Relaxed structures from a DFT study of the etch step (*C)Si(OH)3 + H2O(g) + H2O(g) → *CH + H2O(g) + Si(OH)4(g) (H2O breaking the last Si-C back bond, with a second H2O as the proton's relay; once the site has reacted with 2 H2O) on 4H-SiC(0001), with one H on each top Si atom

They can include metastable forms, forms that only their symmetry keeps from distorting, and reference structures, such as a clean host or a free molecule. Many lattices were held, and may come from another functional. Learned potentials proposed many of the starting structures, and made any amorphous part.

A slab (48 C, 32 H, 5 O and 48 Si atoms), relaxed in r2SCAN+rVV10 with the first 36 atoms held:
133
Lattice="10.6518 0 0 -5.3259 9.2248 0 0 0 27.5" pbc="T T F"
H 0 0 6
H 5.326 0 6
H 2.663 1.537 6
H 7.989 1.537 6
H 0 3.075 6
H 5.326 3.075 6
H -2.663 4.612 6
H 2.663 4.612 6
H 0 6.15 6
H 5.326 6.15 6
H -2.663 7.687 6
H 2.663 7.687 6
C 0 0 7.098
C 5.326 0 7.098
C 2.663 1.537 7.098
C 7.989 1.537 7.098
C 0 3.075 7.098
C 5.326 3.075 7.098
C -2.663 4.612 7.098
C 2.663 4.612 7.098
C 0 6.15 7.098
C 5.326 6.15 7.098
C -2.663 7.687 7.098
C 2.663 7.687 7.098
Si 3.551 0 7.729
Si 8.877 0 7.729
Si 0.888 1.537 7.729
Si 6.214 1.537 7.729
Si -1.775 3.075 7.729
Si 3.551 3.075 7.729
Si 0.888 4.612 7.729
Si 6.213 4.612 7.729
Si -1.775 6.15 7.729
Si 3.551 6.15 7.729
Si -4.438 7.687 7.729
Si 0.888 7.687 7.729
C 8.869 0.011 9.622
C 0.889 1.539 9.604
C 6.213 1.538 9.624
C 3.565 3.074 9.623
C 8.873 3.078 9.628
C 0.891 4.611 9.609
C 6.218 4.61 9.627
C -1.78 6.141 9.625
C 3.55 6.152 9.604
C 0.884 7.684 9.605
C 6.211 7.688 9.607
C -1.775 9.221 9.604
Si -0.001 0.004 10.23
Si 2.666 1.534 10.228
Si 0.003 3.074 10.236
Si 2.669 4.613 10.234
Si 0 6.146 10.237
Si 5.323 6.15 10.235
Si -2.665 7.686 10.235
Si 2.658 7.688 10.228
Si -0.003 9.218 10.234
Si 7.979 1.552 10.272
Si 5.344 3.075 10.274
Si 7.984 4.606 10.284
C -0.002 0.004 12.101
C 2.666 1.53 12.096
C 0.008 3.071 12.108
C 2.671 4.612 12.107
C 0.003 6.144 12.114
C 5.316 6.154 12.104
C -2.667 7.69 12.108
C 2.653 7.686 12.096
C -0.006 9.212 12.108
C 7.975 1.559 12.187
C 5.351 3.075 12.191
C -2.663 4.617 12.213
Si 4.432 1.518 12.741
Si 1.791 3.068 12.724
Si 1.778 6.145 12.738
Si -0.895 7.674 12.747
Si 4.425 7.695 12.723
Si -3.555 9.223 12.735
Si 1.764 9.21 12.745
Si -0.879 1.537 12.75
Si -0.86 4.606 12.771
Si 4.438 4.623 12.764
Si 7.076 6.18 12.767
Si 7.117 3.101 12.927
C -0.879 1.525 14.626
C 4.397 1.471 14.608
C 1.818 3.046 14.594
C -0.745 4.575 14.65
C 4.432 4.614 14.649
C 1.782 6.125 14.624
C 6.995 6.267 14.633
C -0.903 7.655 14.641
C 4.396 7.704 14.584
C -3.57 9.216 14.622
C 1.744 9.154 14.616
C 7.038 2.949 15.049
H -1.764 4.51 15.02
H 7.454 5.354 14.991
Si 2.645 1.504 15.227
Si 0.078 3.017 15.248
Si 2.653 4.591 15.24
Si 2.654 7.652 15.229
Si -0.016 9.193 15.239
Si 5.313 9.197 15.224
Si 8.02 1.371 15.282
Si 5.173 3.011 15.277
Si 0.025 6.145 15.259
Si 5.252 6.191 15.297
Si -2.678 7.701 15.264
H 8.242 1.099 16.726
H 2.649 1.514 16.718
H 0.306 2.889 16.708
H 4.789 3.004 16.715
H 2.618 4.58 16.73
H 4.945 6.434 16.724
H 2.656 7.66 16.719
H -0.014 9.211 16.734
H 5.319 9.179 16.717
H 0.058 6.189 16.75
H -2.653 7.734 16.756
Si 7.331 3.532 16.886
O 6.623 4.958 17.062
O -1.765 3.75 17.38
H -1.346 2.99 17.798
O 6.8 2.439 17.99
H 6.512 5.396 17.962
H 5.849 2.351 18.09
H -1.441 5.276 18.47
H -0.891 6.691 18.676
O -1.431 6.018 19.103
O 6.549 6.167 19.343
H 6.149 7.04 19.277
H -3.126 6.306 19.381

A slab (48 C, 32 H, 5 O and 48 Si atoms), relaxed in r2SCAN+rVV10 with the first 36 atoms held:
133
Lattice="10.6518 0 0 -5.3259 9.2248 0 0 0 27.5" pbc="T T F"
H 0 0 6
H 5.326 0 6
H 2.663 1.537 6
H 7.989 1.537 6
H 0 3.075 6
H 5.326 3.075 6
H -2.663 4.612 6
H 2.663 4.612 6
H 0 6.15 6
H 5.326 6.15 6
H -2.663 7.687 6
H 2.663 7.687 6
C 0 0 7.098
C 5.326 0 7.098
C 2.663 1.537 7.098
C 7.989 1.537 7.098
C 0 3.075 7.098
C 5.326 3.075 7.098
C -2.663 4.612 7.098
C 2.663 4.612 7.098
C 0 6.15 7.098
C 5.326 6.15 7.098
C -2.663 7.687 7.098
C 2.663 7.687 7.098
Si 3.551 0 7.729
Si 8.877 0 7.729
Si 0.888 1.537 7.729
Si 6.214 1.537 7.729
Si -1.775 3.075 7.729
Si 3.551 3.075 7.729
Si 0.888 4.612 7.729
Si 6.213 4.612 7.729
Si -1.775 6.15 7.729
Si 3.551 6.15 7.729
Si -4.438 7.687 7.729
Si 0.888 7.687 7.729
C 0.89 1.538 9.608
C 6.21 1.533 9.621
C -1.775 3.077 9.623
C 3.55 3.076 9.612
C 0.889 4.613 9.614
C 6.217 4.614 9.624
C -1.773 6.152 9.62
C 3.551 6.153 9.611
C -4.439 7.688 9.616
C 0.885 7.687 9.61
C -1.774 9.221 9.612
C 3.55 9.223 9.612
Si 0 0.004 10.245
Si 2.666 1.533 10.241
Si 7.99 1.529 10.219
Si 0.012 3.073 10.249
Si 5.317 3.074 10.221
Si -2.654 4.624 10.237
Si 2.656 7.686 10.249
Si 2.665 4.617 10.251
Si 0.004 6.152 10.257
Si 5.319 6.158 10.254
Si -2.663 7.69 10.257
Si -0.007 9.21 10.259
C 10.639 0.011 12.113
C 2.675 1.537 12.107
C 7.985 1.531 12.147
C 0.011 3.069 12.117
C 2.676 4.61 12.116
C 0.001 6.151 12.121
C 5.319 6.153 12.126
C -2.662 7.686 12.129
C 2.653 7.697 12.113
C -0.008 9.209 12.139
C 5.321 3.073 12.15
C -2.646 4.627 12.196
Si 7.104 3.08 12.454
Si 1.768 0.007 12.741
Si -0.879 1.549 12.784
Si 4.433 1.509 12.784
Si 1.794 3.072 12.756
Si -0.821 4.615 12.801
Si 4.434 4.629 12.799
Si 1.773 6.148 12.783
Si 7.077 6.185 12.798
Si -0.889 7.662 12.824
Si 4.42 7.697 12.761
Si 1.754 9.204 12.792
C 1.738 0.031 14.592
C 4.422 1.509 14.647
C 1.813 3.061 14.631
C 1.754 6.137 14.607
C 4.399 7.709 14.633
C 9.726 1.55 14.663
C -0.735 4.582 14.655
C 4.451 4.599 14.679
C 7.011 6.274 14.66
C -0.921 7.676 14.72
C 1.748 9.2 14.662
H -1.759 4.463 14.993
H -3.107 5.451 15.122
Si 2.644 1.515 15.243
Si 2.628 4.646 15.25
Si 2.618 7.629 15.249
Si 5.312 9.222 15.243
Si 0.063 3.04 15.266
Si 5.266 6.187 15.294
Si -2.705 7.755 15.301
Si -0.021 9.203 15.295
H 7.464 3.778 15.388
Si 8.029 1.354 15.488
Si 5.116 3.028 15.493
Si -0.156 6.147 15.601
C 6.977 2.897 15.803
H 2.614 1.46 16.73
H 0.144 2.988 16.749
H 2.611 4.643 16.738
H 2.665 7.627 16.734
H -5.277 9.218 16.731
H 5.322 0.044 16.779
H 8.375 0.846 16.844
H 4.489 3.01 16.839
O -1.507 5.943 16.765
H 5.214 6.253 16.77
H 0.721 6.373 16.796
H -2.839 7.998 16.752
H -1.4 5.109 17.253
Si 7.104 3.19 17.682
O -1.968 3.437 18.072
O 6.282 4.494 18.124
H -2.361 6.586 18.182
H -1.437 2.673 18.312
O 6.542 1.843 18.412
H 6.765 5.294 18.479
O -2.987 6.575 18.944
H -3.478 7.4 18.879
H 5.87 1.984 19.083

A slab (48 C, 32 H, 5 O and 48 Si atoms), relaxed in r2SCAN+rVV10 with the first 36 atoms held:
133
Lattice="10.6518 0 0 -5.3259 9.2248 0 0 0 27.5" pbc="T T F"
H 0 0 6
H 5.326 0 6
H 2.663 1.537 6
H 7.989 1.537 6
H 0 3.075 6
H 5.326 3.075 6
H -2.663 4.612 6
H 2.663 4.612 6
H 0 6.15 6
H 5.326 6.15 6
H -2.663 7.687 6
H 2.663 7.687 6
C 0 0 7.098
C 5.326 0 7.098
C 2.663 1.537 7.098
C 7.989 1.537 7.098
C 0 3.075 7.098
C 5.326 3.075 7.098
C -2.663 4.612 7.098
C 2.663 4.612 7.098
C 0 6.15 7.098
C 5.326 6.15 7.098
C -2.663 7.687 7.098
C 2.663 7.687 7.098
Si 3.551 0 7.729
Si 8.877 0 7.729
Si 0.888 1.537 7.729
Si 6.214 1.537 7.729
Si -1.775 3.075 7.729
Si 3.551 3.075 7.729
Si 0.888 4.612 7.729
Si 6.213 4.612 7.729
Si -1.775 6.15 7.729
Si 3.551 6.15 7.729
Si -4.438 7.687 7.729
Si 0.888 7.687 7.729
C 0.888 1.541 9.611
C 6.212 1.535 9.617
C -1.774 3.077 9.624
C 3.55 3.074 9.614
C 0.89 4.612 9.615
C 6.217 4.614 9.623
C -1.773 6.152 9.621
C 3.549 6.151 9.611
C 0.885 7.686 9.61
C 6.209 7.689 9.612
C -1.775 9.222 9.61
C 3.55 9.223 9.615
Si 0.001 0.006 10.248
Si 2.663 1.532 10.244
Si 7.991 1.529 10.22
Si 5.319 3.074 10.219
Si -2.654 4.622 10.237
Si 2.666 4.615 10.249
Si -2.669 7.69 10.248
Si 2.656 7.684 10.25
Si 0.01 3.077 10.257
Si 0.007 6.149 10.257
Si 5.318 6.158 10.25
Si -0.005 9.213 10.252
C -0.009 0.014 12.117
C 2.672 1.534 12.111
C 7.989 1.53 12.145
C 0.006 3.08 12.132
C 5.322 3.072 12.144
C 2.677 4.607 12.118
C 0.004 6.149 12.125
C 5.316 6.155 12.122
C -2.673 7.682 12.114
C 2.654 7.692 12.118
C -0.004 9.214 12.126
C -2.652 4.624 12.193
Si 7.103 3.075 12.462
Si 1.77 0.002 12.749
Si 4.435 1.508 12.784
Si -0.874 1.553 12.79
Si 1.792 3.07 12.764
Si -0.841 4.623 12.827
Si 4.44 4.627 12.791
Si 1.783 6.143 12.774
Si 7.072 6.178 12.788
Si -0.9 7.674 12.782
Si 4.423 7.702 12.766
Si 1.756 9.204 12.795
C 1.757 0.012 14.619
C 4.437 1.496 14.634
C 1.812 3.053 14.638
C 1.821 6.115 14.627
C -0.933 7.67 14.646
C 4.4 7.717 14.622
C 9.747 1.56 14.664
C 4.469 4.597 14.671
C -0.714 4.652 14.686
C 7.008 6.255 14.657
C 1.762 9.204 14.657
H -1.703 4.649 15.138
H 7.497 5.392 15.095
Si 2.668 1.51 15.244
Si 5.315 9.221 15.248
Si 0.058 3.073 15.295
H 7.521 3.748 15.278
Si 2.67 4.599 15.264
Si 5.257 6.2 15.291
Si -2.681 7.724 15.261
Si 2.614 7.653 15.32
Si 0.003 9.149 15.329
Si 0.104 6.268 15.424
Si 8.047 1.35 15.466
Si 5.153 3.012 15.45
C 7.012 2.895 15.725
H 0.836 7.59 16.229
H 2.649 1.471 16.733
H -2.706 7.773 16.75
H -5.287 9.211 16.736
H 5.18 0.169 16.789
H 8.364 0.851 16.831
H 0.16 2.968 16.765
H 4.56 3.015 16.819
H 2.659 4.604 16.751
H 5.189 6.276 16.763
H 2.887 7.604 16.778
O -0.19 5.769 17.014
Si 7.167 3.204 17.61
H 0.322 6.318 17.621
O 6.512 4.643 17.912
O 8.73 3.276 18.059
H 9.175 2.461 18.303
H -1.589 5.812 18.321
O 6.483 1.962 18.417
H 7.104 5.277 18.395
H 5.526 1.955 18.491
H -2.354 7.088 18.672
O -2.247 6.171 18.947

A slab (48 C, 32 H, 5 O and 48 Si atoms), relaxed in r2SCAN+rVV10 with the first 36 atoms held:
133
Lattice="10.6518 0 0 -5.3259 9.2248 0 0 0 27.5" pbc="T T F"
H 0 0 6
H 5.326 0 6
H 2.663 1.537 6
H 7.989 1.537 6
H 0 3.075 6
H 5.326 3.075 6
H -2.663 4.612 6
H 2.663 4.612 6
H 0 6.15 6
H 5.326 6.15 6
H -2.663 7.687 6
H 2.663 7.687 6
C 0 0 7.098
C 5.326 0 7.098
C 2.663 1.537 7.098
C 7.989 1.537 7.098
C 0 3.075 7.098
C 5.326 3.075 7.098
C -2.663 4.612 7.098
C 2.663 4.612 7.098
C 0 6.15 7.098
C 5.326 6.15 7.098
C -2.663 7.687 7.098
C 2.663 7.687 7.098
Si 3.551 0 7.729
Si 8.877 0 7.729
Si 0.888 1.537 7.729
Si 6.214 1.537 7.729
Si -1.775 3.075 7.729
Si 3.551 3.075 7.729
Si 0.888 4.612 7.729
Si 6.213 4.612 7.729
Si -1.775 6.15 7.729
Si 3.551 6.15 7.729
Si -4.438 7.687 7.729
Si 0.888 7.687 7.729
C 3.551 0 9.613
C 8.877 0 9.613
C 0.887 1.538 9.613
C 6.213 1.537 9.614
C -1.776 3.077 9.62
C 3.551 3.075 9.613
C 0.888 4.612 9.615
C 6.216 4.612 9.62
C -1.776 6.148 9.62
C 3.551 6.149 9.613
C -4.438 7.688 9.614
C 0.887 7.686 9.613
Si 0 0.001 10.241
Si 2.662 1.538 10.238
Si 7.989 1.536 10.243
Si 0.001 3.075 10.245
Si 5.325 3.074 10.242
Si 2.664 4.612 10.242
Si 0.001 6.15 10.245
Si 5.326 6.151 10.243
Si -2.663 7.688 10.244
Si 2.663 7.687 10.238
Si 0 9.223 10.241
Si -2.663 4.613 10.262
C -0.001 0.002 12.123
C 2.662 1.537 12.117
C 7.988 1.534 12.122
C 0.002 3.076 12.125
C 5.325 3.072 12.122
C 2.666 4.612 12.124
C 0.002 6.149 12.126
C 5.325 6.152 12.123
C -2.664 7.69 12.125
C 2.663 7.686 12.117
C -0.001 9.221 12.122
C -2.663 4.612 12.166
Si 4.435 1.533 12.749
Si 1.774 0.004 12.755
Si -0.889 1.54 12.758
Si 1.779 3.074 12.755
Si 7.097 3.066 12.769
Si -0.879 4.613 12.777
Si 4.442 4.613 12.757
Si -3.555 6.159 12.773
Si 1.779 6.15 12.756
Si -0.889 7.684 12.762
Si 4.435 7.691 12.752
Si 1.774 9.22 12.752
C 1.769 0.022 14.647
C 4.422 1.519 14.637
C 7.033 2.953 14.644
C 1.798 3.07 14.648
C 1.799 6.154 14.646
C -3.619 6.27 14.649
C 4.422 7.705 14.642
C 1.769 9.201 14.644
C -0.889 1.541 14.651
C -0.751 4.613 14.655
C 4.445 4.612 14.652
C -0.889 7.682 14.657
H 7.511 3.797 15.126
H -1.721 4.615 15.14
H 7.517 5.426 15.126
Si -0.003 0.004 15.258
Si 2.665 1.537 15.252
Si 7.988 1.493 15.267
Si 5.291 3.048 15.261
Si 0.037 3.056 15.279
Si 2.669 4.613 15.258
Si 0.04 6.168 15.287
Si 5.291 6.175 15.269
Si -2.664 7.73 15.281
Si 2.664 7.686 15.258
Si -0.002 9.221 15.255
H 2.679 1.54 16.749
H 5.327 0.018 16.751
H 8.003 1.483 16.759
H 0.039 3.03 16.77
H 5.26 3.041 16.751
H 2.67 4.612 16.753
H 0.054 6.192 16.775
H 5.263 6.18 16.762
H -2.654 7.747 16.771
H 2.667 7.689 16.752
H 5.324 9.22 16.751
O 7.872 4.635 17.289
H 7.139 5.073 17.744
H 7.927 3.801 17.781
H 4.217 1.996 18.356
O 5.58 4.592 19.148
O 7.067 2.57 19.158
H 4.738 5.053 19.172
H 7.304 1.65 19.296
O 4.365 2.137 19.296
Si 5.616 3.066 19.74
O 5.536 3.012 21.363
H 6.17 3.545 21.847

A slab (48 C, 32 H, 5 O and 48 Si atoms), relaxed in r2SCAN+rVV10 with the first 36 atoms held:
133
Lattice="10.6518 0 0 -5.3259 9.2248 0 0 0 27.5" pbc="T T F"
H 0 0 6
H 5.326 0 6
H 2.663 1.537 6
H 7.989 1.537 6
H 0 3.075 6
H 5.326 3.075 6
H -2.663 4.612 6
H 2.663 4.612 6
H 0 6.15 6
H 5.326 6.15 6
H -2.663 7.687 6
H 2.663 7.687 6
C 0 0 7.098
C 5.326 0 7.098
C 2.663 1.537 7.098
C 7.989 1.537 7.098
C 0 3.075 7.098
C 5.326 3.075 7.098
C -2.663 4.612 7.098
C 2.663 4.612 7.098
C 0 6.15 7.098
C 5.326 6.15 7.098
C -2.663 7.687 7.098
C 2.663 7.687 7.098
Si 3.551 0 7.729
Si 8.877 0 7.729
Si 0.888 1.537 7.729
Si 6.214 1.537 7.729
Si -1.775 3.075 7.729
Si 3.551 3.075 7.729
Si 0.888 4.612 7.729
Si 6.213 4.612 7.729
Si -1.775 6.15 7.729
Si 3.551 6.15 7.729
Si -4.438 7.687 7.729
Si 0.888 7.687 7.729
C 8.87 0.012 9.622
C 0.889 1.539 9.603
C 6.213 1.538 9.625
C 3.564 3.074 9.623
C 8.872 3.078 9.628
C 0.89 4.611 9.609
C 6.218 4.611 9.628
C -1.78 6.141 9.625
C 3.551 6.152 9.605
C 0.884 7.685 9.604
C 6.211 7.688 9.609
C -1.776 9.22 9.606
Si -0.001 0.006 10.232
Si 2.665 1.534 10.227
Si 0.003 3.073 10.236
Si 2.668 4.614 10.233
Si 0 6.148 10.236
Si 5.324 6.151 10.238
Si -2.666 7.685 10.239
Si 2.658 7.688 10.227
Si -0.004 9.218 10.234
Si 7.98 1.553 10.272
Si 5.344 3.075 10.273
Si 7.984 4.606 10.286
C -0.002 0.007 12.103
C 2.666 1.528 12.096
C 0.01 3.069 12.105
C 2.67 4.613 12.105
C 0.004 6.147 12.11
C 5.318 6.155 12.109
C -2.669 7.686 12.115
C 2.653 7.686 12.094
C -0.007 9.212 12.108
C 7.975 1.56 12.189
C 5.351 3.075 12.189
C -2.661 4.616 12.215
Si 4.431 1.517 12.739
Si 1.79 3.067 12.723
Si 1.776 6.146 12.736
Si 4.424 7.698 12.72
Si -3.556 9.222 12.739
Si 1.762 9.21 12.742
Si -0.878 1.541 12.757
Si -0.852 4.606 12.766
Si 4.436 4.623 12.761
Si 7.079 6.174 12.78
Si -0.896 7.674 12.752
Si 7.115 3.102 12.924
C -0.881 1.532 14.638
C 4.393 1.468 14.606
C 1.816 3.046 14.591
C -0.734 4.577 14.633
C 4.427 4.615 14.643
C 1.779 6.129 14.623
C -0.906 7.656 14.644
C 4.394 7.71 14.579
C -3.574 9.215 14.626
C 1.742 9.158 14.612
C 6.995 6.259 14.658
H -1.754 4.518 14.994
H 7.454 5.347 15.026
C 7.028 2.954 15.05
Si 2.641 1.505 15.22
Si 2.649 4.591 15.228
Si 2.652 7.655 15.223
Si -0.018 9.192 15.241
Si 5.31 9.201 15.233
Si 8.015 1.378 15.274
Si 0.077 3.027 15.274
Si 5.163 3.01 15.277
Si 0.021 6.143 15.268
Si 5.24 6.196 15.284
Si -2.678 7.703 15.28
H 8.238 1.053 16.712
H 2.644 1.513 16.715
H 0.344 2.902 16.724
H 4.804 3.006 16.714
H 2.608 4.577 16.722
H 4.941 6.433 16.71
H 2.659 7.66 16.716
H -0.006 9.223 16.735
H 5.311 9.169 16.723
H 0.045 6.179 16.758
H -2.649 7.746 16.767
Si 7.297 3.572 16.87
O -1.762 3.781 17.134
O 6.529 4.926 17.248
H 5.787 4.933 17.932
O 6.755 2.466 17.99
H -1.494 4.021 18.026
H 7.293 1.671 18.065
H 3.832 5.404 18.519
H 3.6 1.917 18.573
H 5.094 2.204 18.773
O 4.575 4.974 18.956
H 4.292 4.038 19.109
O 4.221 2.309 19.197

A slab (48 C, 32 H, 5 O and 48 Si atoms), relaxed in r2SCAN+rVV10 with the first 36 atoms held:
133
Lattice="10.6518 0 0 -5.3259 9.2248 0 0 0 27.5" pbc="T T F"
H 0 0 6
H 5.326 0 6
H 2.663 1.537 6
H 7.989 1.537 6
H 0 3.075 6
H 5.326 3.075 6
H -2.663 4.612 6
H 2.663 4.612 6
H 0 6.15 6
H 5.326 6.15 6
H -2.663 7.687 6
H 2.663 7.687 6
C 0 0 7.098
C 5.326 0 7.098
C 2.663 1.537 7.098
C 7.989 1.537 7.098
C 0 3.075 7.098
C 5.326 3.075 7.098
C -2.663 4.612 7.098
C 2.663 4.612 7.098
C 0 6.15 7.098
C 5.326 6.15 7.098
C -2.663 7.687 7.098
C 2.663 7.687 7.098
Si 3.551 0 7.729
Si 8.877 0 7.729
Si 0.888 1.537 7.729
Si 6.214 1.537 7.729
Si -1.775 3.075 7.729
Si 3.551 3.075 7.729
Si 0.888 4.612 7.729
Si 6.213 4.612 7.729
Si -1.775 6.15 7.729
Si 3.551 6.15 7.729
Si -4.438 7.687 7.729
Si 0.888 7.687 7.729
C 8.87 0.011 9.623
C 0.889 1.539 9.604
C 6.213 1.538 9.624
C 3.564 3.075 9.623
C 8.872 3.078 9.628
C 0.89 4.611 9.609
C 6.218 4.611 9.628
C -1.78 6.141 9.625
C 3.551 6.152 9.604
C 0.884 7.684 9.605
C 6.211 7.688 9.608
C -1.776 9.22 9.605
Si 0 0.005 10.231
Si 2.665 1.534 10.227
Si 0.003 3.074 10.236
Si 2.668 4.614 10.233
Si 0 6.147 10.238
Si 5.324 6.151 10.237
Si -2.666 7.685 10.237
Si 2.658 7.688 10.228
Si -0.003 9.219 10.234
Si 7.979 1.552 10.272
Si 5.344 3.075 10.273
Si 7.984 4.606 10.285
C -0.002 0.006 12.102
C 2.667 1.529 12.096
C 0.009 3.07 12.106
C 2.669 4.614 12.105
C 0.003 6.146 12.114
C 5.317 6.155 12.107
C -2.668 7.687 12.113
C 2.652 7.686 12.097
C -0.007 9.213 12.109
C 7.975 1.559 12.188
C 5.351 3.075 12.189
C -2.662 4.616 12.213
Si 4.432 1.518 12.742
Si 1.792 3.068 12.721
Si 1.776 6.145 12.74
Si -0.896 7.675 12.75
Si 4.423 7.697 12.722
Si -3.555 9.223 12.737
Si 1.762 9.21 12.744
Si -0.878 1.539 12.753
Si -0.857 4.604 12.768
Si 4.436 4.624 12.76
Si 7.077 6.176 12.775
Si 7.116 3.101 12.925
C -0.878 1.529 14.631
C 4.396 1.472 14.611
C 1.818 3.047 14.586
C -0.744 4.572 14.642
C 4.428 4.617 14.638
C 1.776 6.126 14.631
C 6.994 6.262 14.65
C -0.906 7.658 14.643
C 4.392 7.709 14.581
C -3.572 9.216 14.625
C 1.742 9.158 14.615
C 7.034 2.956 15.041
H -1.769 4.496 14.992
H 7.447 5.346 15.013
Si 2.643 1.508 15.219
Si 2.653 4.588 15.239
Si 2.651 7.656 15.232
Si -0.017 9.194 15.245
Si 5.31 9.2 15.232
Si 8.019 1.378 15.272
Si 0.083 3.018 15.264
Si 5.171 3.017 15.273
Si 0.016 6.144 15.257
Si 5.24 6.196 15.286
Si -2.679 7.704 15.274
H 8.25 1.077 16.71
H 2.642 1.519 16.715
H 0.336 2.916 16.717
H 4.819 3.036 16.711
H 2.622 4.568 16.729
H 4.953 6.409 16.716
H 2.657 7.665 16.722
H -0.011 9.212 16.737
H 5.313 9.173 16.722
H 0.006 6.161 16.756
H -2.646 7.744 16.763
Si 7.326 3.549 16.877
O 6.616 4.948 17.217
O -1.756 3.641 17.307
H -1.377 4.518 17.429
O 6.707 2.423 17.936
H 5.939 4.988 17.957
H 7.366 1.798 18.253
H 3.523 2.096 18.548
H 5.048 2.208 18.699
O 4.76 5.006 19.052
O 4.208 2.376 19.167
H 4.445 4.074 19.17
H 5.001 5.318 19.929

A slab (48 C, 32 H, 5 O and 48 Si atoms), relaxed in r2SCAN+rVV10 with the first 36 atoms held:
133
Lattice="10.6518 0 0 -5.3259 9.2248 0 0 0 27.5" pbc="T T F"
H 0 0 6
H 5.326 0 6
H 2.663 1.537 6
H 7.989 1.537 6
H 0 3.075 6
H 5.326 3.075 6
H -2.663 4.612 6
H 2.663 4.612 6
H 0 6.15 6
H 5.326 6.15 6
H -2.663 7.687 6
H 2.663 7.687 6
C 0 0 7.098
C 5.326 0 7.098
C 2.663 1.537 7.098
C 7.989 1.537 7.098
C 0 3.075 7.098
C 5.326 3.075 7.098
C -2.663 4.612 7.098
C 2.663 4.612 7.098
C 0 6.15 7.098
C 5.326 6.15 7.098
C -2.663 7.687 7.098
C 2.663 7.687 7.098
Si 3.551 0 7.729
Si 8.877 0 7.729
Si 0.888 1.537 7.729
Si 6.214 1.537 7.729
Si -1.775 3.075 7.729
Si 3.551 3.075 7.729
Si 0.888 4.612 7.729
Si 6.213 4.612 7.729
Si -1.775 6.15 7.729
Si 3.551 6.15 7.729
Si -4.438 7.687 7.729
Si 0.888 7.687 7.729
C 8.87 0.012 9.623
C 0.89 1.538 9.604
C 6.214 1.537 9.625
C 3.564 3.074 9.622
C 8.872 3.078 9.628
C 0.89 4.61 9.608
C 6.218 4.611 9.628
C -1.78 6.141 9.625
C 3.551 6.152 9.604
C 0.885 7.686 9.605
C 6.211 7.689 9.61
C -1.776 9.22 9.605
Si -0.002 0.006 10.234
Si 2.666 1.533 10.229
Si 0.002 3.072 10.236
Si 2.667 4.613 10.231
Si 0 6.148 10.235
Si 5.324 6.152 10.237
Si -2.666 7.685 10.238
Si 2.659 7.688 10.228
Si -0.004 9.219 10.234
Si 7.98 1.553 10.274
Si 5.344 3.074 10.272
Si 7.985 4.605 10.284
C -0.004 0.007 12.108
C 2.667 1.528 12.096
C 0.009 3.068 12.105
C 2.668 4.613 12.101
C 0.004 6.148 12.108
C 5.319 6.155 12.109
C -2.669 7.687 12.114
C 2.655 7.686 12.096
C -0.008 9.214 12.109
C 7.976 1.559 12.191
C 5.352 3.074 12.188
C -2.659 4.614 12.214
Si 1.77 -0.001 12.739
Si 4.431 1.519 12.746
Si 1.789 3.067 12.724
Si 1.776 6.145 12.735
Si -0.895 7.674 12.748
Si 4.424 7.697 12.724
Si 1.761 9.209 12.742
Si -0.878 1.542 12.765
Si -0.849 4.606 12.766
Si 4.434 4.62 12.752
Si 7.081 6.171 12.774
Si 7.116 3.101 12.927
C -0.883 1.533 14.65
C 4.393 1.474 14.617
C 1.811 3.046 14.584
C -0.733 4.579 14.632
C 4.424 4.613 14.629
C 1.777 6.128 14.622
C -0.908 7.657 14.642
C 4.392 7.71 14.594
C -3.575 9.217 14.625
C 1.738 9.155 14.61
C 6.997 6.254 14.653
H -1.753 4.52 14.99
H 7.451 5.34 15.021
C 7.023 2.957 15.051
Si 2.637 1.512 15.231
Si 2.645 4.587 15.225
Si 2.644 7.654 15.229
Si -0.02 9.194 15.242
Si 5.312 9.205 15.241
Si 8.009 1.373 15.278
Si 0.072 3.031 15.297
Si 5.166 3.017 15.285
Si 0.019 6.143 15.264
Si 5.236 6.189 15.252
Si -2.68 7.706 15.262
H 8.198 1.04 16.717
H 2.641 1.519 16.721
H 0.433 2.889 16.725
H 4.818 3.068 16.728
H 2.623 4.581 16.719
H 5.006 6.327 16.711
H 2.649 7.66 16.72
H -0.003 9.208 16.736
H 5.321 9.167 16.731
H 0.037 6.181 16.756
H -2.658 7.756 16.753
Si 7.383 3.506 16.888
O -1.683 3.621 17.061
O 6.772 4.955 17.378
H 5.918 4.911 17.821
H -1.231 3.78 17.949
O 6.707 2.497 17.992
H 7.106 1.629 18.092
H -2.745 6.031 18.462
H -1.827 7.232 18.722
H 0.403 4.416 19.127
O -2.124 6.405 19.114
O -0.531 4.245 19.283
H -0.967 5.129 19.347
